Computed values

When an Ag atom occupying a Ni lattice site (Ag(Ni)) (next to 6 Al and 7 Ni) in Ni₅Al₃ [#65] (1-in-20 replacement) is calculated with DFT (LDA) (remark: doubtful: it includes the strain energy of another functional's geometry), the energy of substitution is 1.55 eV.

We ran SevenNet-0 (machine-learned potential) on AuNi₃In [#12] and found that its bulk modulus B is 144 GPa.